According to r2SCAN, Ir2PdF9 in P321, #150 has a ρλ along the worst axis of 157 ×10⁻¹⁶ Ω m² and a transport spin polarization Pt of -100 %. According to r2SCAN, Sc12Ni5Ga in Immm has a distance between nearest nickel atoms of 2.33 Å, a closest Sc–Ni contact distance of 2.49 Å and a closest Sc–Ga contact distance of 3.02 Å. According to r2SCAN+rVV10, ordered FrI0.5Br0.5 in R-3m, #166 has a Vzz at the Fr nucleus of 0.57 ×10²¹ V/m², a Fr quadrupolar asymmetry parameter ηQ of 0.00, a Vzz at the I nucleus of 1.51 ×10²¹ V/m², an I quadrupolar asymmetry parameter ηQ of 0.00, a magnitude of CQ(I) of 25.1 MHz and a highest nuclear quadrupole resonance frequency of iodine of 7.53 MHz. According to r2SCAN+U, Tl2Co(SeO4)2·6H2O in P21/c, #14 has an E_VBM − E_VBM(opposite spin) of 0.37 eV and an energy of the other spin channel's band edge above the conduction band minimum of 0.06 eV. At the r2SCAN level, Ga4Ni4Sr3 in I-43m, #217 shows a Vzz at the Sr nucleus of -13.2 ×10²¹ V/m², a Sr quadrupolar asymmetry parameter ηQ of 0.00, a magnitude of CQ(Sr) of 97.6 MHz, a highest nuclear quadrupole resonance frequency of strontium of 16.3 MHz, a Vzz at the Ni nucleus of -0.45 ×10²¹ V/m² and a Ni quadrupolar asymmetry parameter ηQ of 0.00. According to r2SCAN, NbPd2Ag in P4/mmm has an orbital-resolved DOS at EF for Nb 4d (eV⁻¹ per Nb atom) of 1.13, an orbital-resolved DOS at EF for Pd 4d (eV⁻¹ per Pd atom) of 0.28 and an orbital-resolved DOS at EF for Ag 4d (eV⁻¹ per Ag atom) of 0.065. According to r2SCAN+rVV10, PbRbCsS2 in C2/m, #12 has a closest Pb–S contact distance of 2.56 Å, a closest Rb–S contact distance of 3.18 Å and a closest Cs–S contact distance of 3.37 Å. At the r2SCAN level, Pd4MnMg3 in P4/mmm, #123 shows a volume per atom of 15.5 Å³/atom. According to r2SCAN with spin–orbit coupling, ZnSrNa2As2 in Pmc21, #26 has a r²SCAN bandgap including SOC of 0.39 eV. According to HSE06, PaMnTl2S4 in P2/m, #10 has a theoretical energy band gap of 0.00 eV. At the r2SCAN+rVV10 level, RbSrVS4 in P21/m shows a hole eff. mass (b direction) of 0.54 m0, a mh* (5° from a) of 2.9 m0 and an effective hole mass along a direction tilted 5° from the normal to the a–b plane of 30 m0. According to HSE06, CsHPO3F in P-1 has a theoretical energy band gap of 7.16 eV. According to r2SCAN, Zn4Pd5Hf in P4/mmm, #123 has an electronic density of states at the Fermi level N(EF) of 0.41 per eV per atom. At the r2SCAN+rVV10 level, Tl5SbS4Cl2 in Amm2, #38 shows an n-type DOS effective mass of 0.64 m0, a Nc at room temperature of 1.3e+19 cm^-3, an energy separation to the next conduction band of 0.99 eV, a hole mass of 0.58 m0, a hole DOS mass mdh of 0.72 m0 and a hole effective density of states (Nv) at room temperature of 1.5e+19 cm^-3. According to r2SCAN shifted to the HSE06 gap, BaOHF in Pmn21, #31 has a photon energy hν at the 1 per micron onset of direct absorption of 6.34 eV, a theoretical onset–gap separation (E_onset − E_gap) of 0.23 eV, a photon energy hν at the 10 per micron onset of direct absorption of 7.46 eV, an absorption coefficient at 589 nm from direct transitions of 0.00 per μm and an ideal PCE at 0.5 μm absorber thickness (direct transitions only) of 0.0 %. At the r2SCAN+rVV10 level, CrFr2Se2 in Ibam, #72 shows a Vzz at the Fr nucleus of -11.5 ×10²¹ V/m², a Fr quadrupolar asymmetry parameter ηQ of 0.78, a Vzz at the Cr nucleus of -4.11 ×10²¹ V/m², a Cr quadrupolar asymmetry parameter ηQ of 0.18, a magnitude of CQ(Cr) of 14.9 MHz and a highest nuclear quadrupole resonance frequency of chromium of 7.50 MHz. At the r2SCAN+U level, FeCr2IrO8 in Cmmm shows an interband ε2 at 0.5 eV of 28, an interband ε2 at 0.75 eV of 15, an interband ε2 at 1 eV of 11, an interband ε2 at 1.25 eV of 8.3, an interband ε2 at 1.5 eV of 6.0 and an interband ε2 at 2 eV of 4.4. At the r2SCAN level, Y3CmV4O16 in C222, #21 shows a total magnetic moment of 7 μB per formula unit and a μ0M of 0.25 T. According to r2SCAN+rVV10, BaYNiTe3 in C2/m has a highest spin moment in any atom-centred sphere of 0.83 μB. According to r2SCAN, Zn4RhMg in F-43m, #216 has an orbital-resolved DOS at EF for Rh 4d (eV⁻¹ per Rh atom) of 0.45 and an orbital-resolved DOS at EF for Zn 3d (eV⁻¹ per Zn atom) of 0.008. At the r2SCAN level, Zn3Al5 in P-1 shows a ρλ along the worst axis of 12.4 ×10⁻¹⁶ Ω m². According to r2SCAN, Ag2Au6Ge in Cmmm has an electronic density of states at the Fermi level N(EF) of 0.31 per eV per atom. According to r2SCAN, Ni4Hf4Si7 in I4/mmm, #139 has an unscreened intraband plasma energy of 2.49 eV, a minimum principal-axis bare plasma energy ħω_p,min of 2.10 eV, a first (lowest) plasmon energy of 20.67 eV, a solar absorptance at zero transmittance of 47 %, a daylight transmittance of a 10 nm film of 27 % and a hyperbolic bandwidth of 0.00 eV. According to r2SCAN, Al4Ir5Zr in P4/mmm, #123 (remark: metallic, and in good metals electrons carry most of the heat) has a B/G of 1.93, a longitudinal elastic wave velocity (vl) of 5.50 km/s, a S-wave velocity VS of 3.04 km/s, an average elastic wave velocity vm of 3.39 km/s, a Debye characteristic temperature of 417 K and a κph,min of 1.1 W/mK.